Computed values

the activated complex of the gas-phase reaction in which SiH4 silylates GeCl4 to yield GeCl3SiH3 and HCl (singlet path) was studied in ωB97X-D3(BJ), where its unsigned imaginary frequency ν_i equals 1090 cm-1, its Ge–H bond length (additional bond between the reactants) equals 1.75 Å, its Ge–H Mayer BO (additional inter-reactant bond) equals 0.25, its Cl–Si bond length (additional bond between the reactants) equals 3.44 Å, its Cl–Si Mayer BO (additional inter-reactant bond) equals 0.12 and its net Hirshfeld charge on the first reactant moiety equals -0.20 e.
Within RPBE//rev-vdW-DF2, BHCl* → BCl* + H* on Cu(111) (remark: not checked against measurements) is found to have a reaction energy relative to isolated adsorbed species, without coadsorbate interactions of -0.07 eV.
Within r²SCAN with a full core hole, an O atom (neighbours In at 2.07 Å (which has 5 O), In at 2.12 Å (6 O), In at 2.14 Å (6 O)) in amorphous InGaZnO_x (In/Ga/Zn molar ratio 4/2/3) (defect-free, quenched sample 3, 1 eV broadening, energy scale calibrated to ZnO's measured peak) (remark: such values missed their lab check; a learned potential made the glass) is found to have an O K-edge absorption threshold (taken at a cross-section of 0.25 Mb) of 531.22 eV, an O K-edge XAS intensity-weighted average energy (IWAE, 528–548 eV) of 538.23 eV, an E_peak (O K-edge XAS, peak 1 of 3) of 532.9 eV, an E_peak (O K-edge XAS, 2nd of 3 peaks) of 538.7 eV and an O K-edge absorption peak energy (3rd of 3 peaks) of 544.0 eV.
Within HSE06 on r²SCAN geometries, an In atom (bonded to 6 O at 2.08 to 2.43 Å) in amorphous InGaZnO4 of low density (5.53 g/cm³) (defect-free, quenched sample 3) (remark: such values missed their lab check, which had only other elements; a learned potential made the glass) is found to have a ¹¹⁵In quadrupole coupling C_Q (eQV_zz/h) of 298 MHz.
The reaction H* + H* → H2(g) (recombinative desorption) at neighbouring atoms of two dimers in one row (Ge-H and Ge-H) on otherwise clean 1 ML Ge/Si(001)-(2×1) (2.36 nm² cell) was studied in rev-vdW-DF2//r²SCAN+rVV10 (remark: r2SCAN+rVV10 missed its lab check on barriers; a state with two lone dangling bonds may have a lower, spin-polarized form), where its activation energy from the start of the reaction path equals 1.28 eV and its activation energy of the reverse reaction starting from the adsorbed products equals 0.66 eV.
Within scalar-relativistic PBE0, the Se–Kr pair (neutral atoms, isolated) (lowest electronic state found, classical scattering by the repulsive part of the potential, by centre-of-mass energy) (remark: not checked against measurements) is found to have a MTCS at 100 eV of 4.53 Å², a MTCS at 300 eV of 2.74 Å², a MTCS at 1000 eV of 1.45 Å² and a MTCS at 3000 eV of 0.762 Å².
Within a collision-limit estimate on r²SCAN-D4//PBE0-D3(BJ), the gas-phase reaction SnH2I2 → SnH2I + I (remark: not checked against measurements) is found to have an upper limit of log10 k∞ (k∞ in s⁻¹) at 200 °C of -10.6, an upper limit of log10 k∞ (k∞ in s⁻¹) at 300 °C of -5.8 and an upper limit of log10 k∞ (k∞ in s⁻¹) at 400 °C of -2.5.
Within optB88-vdW//r²SCAN+rVV10, HfCl4 adsorbed on a full inhibitor layer of butylphosphonic acid (bound by BuPO3H2 + OH* → PC4H10O3* + H2O; 3.4 per nm²), less one molecule per cell, on amorphous TiO2 with 4.1 OH per nm² (1.46 nm² cell) (remark: not checked against measurements; a better pose may have been missed; one patch of a glass that a learned potential made; the reference layer relaxed to a lower form) is found to have a ΔE_ads for the molecularly adsorbed state (negative = stable) of -1.38 eV.
Within r²SCAN ΔSCF on r²SCAN+rVV10 geometries, a Hf atom (in Cl3Hf; bonded to 3 Cl, and to O and Ru of the surface) of the adsorbed product of the step HfCl4 → HfCl3* + Cl* on O(2×2)/Ru(0001) surface with hcp-site O at 1/4 ML coverage (coverage 0.99 per nm²) (remark: its lab check passed, but had no case like this; its calibration, in a metal, may not carry over; the product may have lower forms; less sure for a transition metal in a compound) is found to have a Hf 4f7/2 core-level binding energy (CLBE, Fermi-level reference, aligned to one measured peak) of 15.61 eV.
the gas-phase ion-pair formation e⁻ + OsBr3 → OsBr2⁺ + Br⁻ + e⁻ was studied in ωB97M-V//ωB97X-D3(BJ) (remark: not checked against measurements), where its thermodynamic threshold energy at 0 K equals 8.37 eV.
Within ωB97M-V//r²SCAN+rVV10, 1-hexyne adsorbed on methylated amorphous SiO2 as a model for SiOCH, with 2.8 Si–CH3 nm⁻² and 1.4 OH nm⁻² (1.45 nm² cell) (remark: not checked against measurements; one patch of a glass that a learned potential made; the slab may have a lower form) is found to have a ΔE_ads for the molecularly adsorbed state (negative = stable) of -0.82 eV.
Within PBE0-D3(BJ)//ωB97X-D3(BJ), the gas-phase dissociation iPr-amd → (CH3)2CHNC(CH3)NC(CH3)2 + H (parent molecule: the neutral radical of the N,N'-diisopropylacetamidinato ligand) (remark: not checked against measurements) is found to have an energy required to break the bond at T = 0 K of 1.38 eV.
The reaction N-H* + SiH2Cl2 → N-SiH2Cl* + HCl (first ligand exchange) on Si(100)-(2×1):NH2,H with one NH2 and one H per dimer and the NH2 groups aligned along one side of the row (1.18 nm² cell) was studied in rev-vdW-DF2//r²SCAN+rVV10 (remark: r2SCAN+rVV10 missed its lab check on barriers; a barrierless path may exist; a lower path may exist; the saddle covers only part of the step), where its energy barrier measured from an intermediate equals 0.22 eV, its ΔE_TS with reactants at infinite separation as reference equals -0.19 eV and its overall activation energy, largest rise from any state to a later one, with desorption included equals 0.51 eV.
The reaction O-H* + MoCp2H2 → O-MoH2(C5H5)* + CpH (MoCp2H2 = bis(cyclopentadienyl)dihydridomolybdenum) at a full inhibitor layer of acetylacetone (enol) (bound by Hacac + OH* → C5H7O2* + H2O; 3.6 per nm²), less one molecule per cell, on amorphous Al2O3 with 7.2 OH/nm² (1.11 nm² cell) was studied in optB88-vdW//r²SCAN+rVV10 (remark: not checked against measurements; one patch of a glass that a learned potential made; the separated products may be too high; the slab has a lower form), where its ΔE_r for non-interacting reactants going to non-interacting products equals 1.17 eV.
Within rev-vdW-DF2, the band of the Si-I stretch of I bonded to Si (mixed with the skeletal bend at SiH2 bonded to I and N; one mode per cell) at the reacting site after the step N-H* + SiH2I2 → N-SiH2I* + HI on β-Si3N4(0001) with NH2 and NH coverages of 6.0 and 6.0 nm⁻² (1.5 nm² cell) (remark: such values missed their lab check in r2SCAN+rVV10; the product may have lower forms; less sure, as it couples to atoms that were held) is found to have a harmonic vibrational frequency of 327 cm-1.
(0001)-oriented wurtzite AlN between shorted (111)-oriented iridium electrodes (8 cation planes thick, fcc Ir strained to fit the film, abrupt single-domain model, at the interface that the polarization points away from) was studied in r²SCAN+rVV10 (remark: not checked against measurements), where its number of contacts per unit area between film N and electrode Ir atoms equals 12.0 per nm², its d_min(N_film–Ir_electrode) equals 2.20 Å, its average contact length d_avg from nitrogen in the film to iridium in the electrode equals 2.20 Å, its number of contacts per unit area between film Al and electrode Ir atoms equals 12.0 per nm², its d_min(Al_film–Ir_electrode) equals 2.80 Å and its average contact length d_avg from aluminum in the film to iridium in the electrode equals 2.80 Å.
A Ga atom (bonded to 4 O; 3.37 Å from the defect) at interstitial H (charge -1; as a hydroxyl; nearest metals Ga at 2.6 Å, Ga at 2.6 Å, Ga at 2.7 Å, Ga at 2.8 Å and Ga at 2.8 Å) in amorphous indium-gallium oxide (1:5 In:Ga) was studied in r2SCAN meta-GGA (remark: such values missed their lab check; a learned potential made the glass; metals trap two of the electrons, and in HSE06 such forms are almost never as stable as charge +1; includes a lasting rearrangement of the glass), where its ⁷¹Ga QCC (C_Q) equals -8.8 MHz and its quadrupolar asymmetry parameter η_Q equals 0.33.
Within ωB97M-V without VV10//ωB97X-D3(BJ), gaseous BI2 (name: boron diiodide) is found to have a permanent electric dipole moment of 0.57 D.
Within DFT-LDA, the polar Pca2₁ phase of Hf0.5Zr0.5O2 with 6.25 cat.% Sb and compensating vacancies on 1.56% of O sites (stress-free, one quasi-random Hf15Zr15Sb2O63 cell, single domain, axis 1 the long one and 3 along the polarization as counted from fluorite) (remark: not checked against measurements) is found to have a piezoelectric strain coefficient d33 of -2.7 pm/V, a piezoelectric strain coefficient d31 of -1.3 pm/V, a piezoelectric strain coefficient d32 of -2.5 pm/V, a piezoelectric strain coefficient d15 of -2.3 pm/V, a piezoelectric strain coefficient d24 of 8.2 pm/V and an effective thin-film piezoelectric constant d33,f, clamped in plane, along c of -4.04 pm/V.
Within r²SCAN + transition-state theory with r²SCAN vibrations, a native Si interstitial in orthorhombic CaSi [Cmcm] (remark: this method missed its lab check on diffusion in compounds; a lower path may exist; uses lower magnetic states in which it wasn't relaxed) is found to have a lg D of the migrating defect in the [010] direction (b axis), D in cm² s⁻¹, 300 °C of -8.4.
the gas-phase reaction AlH2Br → AlBr + H2 was studied in PBE0-D3(BJ), where its size of the transition state's single imaginary frequency equals 1311 cm-1, its shortest Al-H distance in the transition state (breaking bond) equals 1.586 Å, its longest Al-H distance in the transition state (breaking bond) equals 1.826 Å and its d_TS(H–H) of the forming bond equals 1.408 Å.
An In atom (bonded to 6 O; 3.68 Å from the defect) at an O vacancy (charge 0; the missing O was bonded to 2 In and 1 Ga; nearest metals Ga at 1.6 Å, In at 2.0 Å, In at 2.6 Å, In at 2.9 Å and In at 3.7 Å) in amorphous indium-gallium oxide (3:1 In:Ga) was studied in LAK on r²SCAN geometries (remark: such values missed their lab check, which had only other elements; a learned potential made the glass), where its ¹¹⁵In quadrupole coupling C_Q (eQV_zz/h) equals 219 MHz.
Within r2SCAN meta-GGA, missing oxygen atom in amorphous In-Ga oxide with an In-to-Ga atomic ratio of 1:1 (Fermi level at the conduction band minimum, against ½O2) (remark: a learned potential made the glass; not checked against measurements) is found to have a formation energy spread (1σ) over sites at charge +2 of 0.72 eV.
Within LAK on r²SCAN geometries, an In atom (neighbours O at 2.08, 2.12, 2.13, 2.27, 2.34 and 2.38 Å; H at 2.12 Å; nearest metal Ga at 3.07 Å; 2.12 Å from the defect) at interstitial H (charge 0; as H on metal; nearest metals In at 2.1 Å, Ga at 2.7 Å, In at 2.8 Å, In at 3.2 Å and Ga at 3.2 Å) in amorphous indium-gallium oxide (2:1 In:Ga) (remark: a learned potential made the glass; the structure isn't a minimum in HSE06; this form is never the stable one in HSE06) is found to have a s-orbital spin population in the atom's PAW sphere of -0.007 electrons, a p contribution to the atom's net spin in its projector augmented-wave (PAW) sphere of 0.000 electrons and a d spin density integrated over the atom's PAW sphere of 0.009 electrons.